Calculated properties

r2SCAN+rVV10 with HSE06 band edges run on orthorhombic SiS2 (110) on a cubic Ge (100) substrate, coincidence cell 2 finished: valence-band edge of SiS2 above that of Ge = -2.96 eV, conduction-band edge of SiS2 above that of Ge = 0.248 eV
r2SCAN+rVV10 with HSE06 band edges run on cubic NaF (100) on a cubic Rb2PtCl6 (100) substrate, coincidence cell 2 finished: valence-band edge of NaF above that of Rb2PtCl6 = -2.27 eV, conduction-band edge of NaF above that of Rb2PtCl6 = 3.55 eV